aqueous-phase [Mn(C₂H₇NO)(H₂O)₄]2+ (octahedral, sextet, ligand bound by 1 alcohol OH and 1 amine N, protonated at coordinated alcohol O; ligand, in any protonation state: ethanolamine) was studied in ωB97M-V/SMD//B3LYP-D4 with no outer waters, where its E_HOMO equals -9.288 eV, its LUMO energy (may be a diffuse state) equals 0.385 eV, its gas-to-solution transfer energy (continuum solvent model) equals -834.3 kJ/mol and its dipole moment in the center-of-mass frame equals 5.66 D. Within PBE0-D3(BJ), the gas-phase reaction SnCl3(NiPr2) → SnCl3(NHiPr) + propene is found to have a magnitude of the imaginary frequency at the transition state of 1305 1/cm, a r‡(C···H), breaking of 1.638 angstrom, a r‡(N···C), breaking of 1.575 angstrom and a length of the incipient N-H bond at the first-order saddle point of 1.161 angstrom.